Simulation summary

[r²SCAN] a-InGaZnO4 at a low density of 4.75 g/cm³, O atom (bonded to 3 In and 1 Ga; to 2 In, 1 Ga and 1 Zn without the defect; 3.57 Å from the defect) at an O vacancy (charge 0; the missing O was bonded to 2 In and 1 Zn; nearest metals In at 1.8 Å, Zn at 2.2 Å, In at 2.5 Å, Ga at 3.3 Å and In at 3.6 Å) (remark: not checked against measurements; a learned potential made the glass; includes a lasting rearrangement of the glass; with the core hole its sign may differ): O 1s XPS binding energy shift (initial-state approximation) referenced to the mean of all O sites in the defect-free film = -0.01 eV, initial-state ΔBE(O 1s) vs. the same atom without the defect = 0.03 eV